DFT results

Within DFT-r2SCAN, the 13 non-hydroxyl O atoms (those within 4 Å of the defect) at interstitial H (charge +1; as a hydroxyl; nearest metals Ga at 2.5 Å, In at 2.8 Å, In at 2.9 Å, In at 3.0 Å and In at 3.0 Å) in low-density amorphous structure of InGaZnO4 at 4.75 grams per cubic centimetre (remark: not checked against measurements; a learned potential made the glass; includes a lasting rearrangement of the glass; without the cell's charged background, about 0.2 eV higher per unit of positive charge) is found to have an average initial-state O 1s core-level binding energy shift relative to the same atoms in the defect-free structure of 0.20 eV.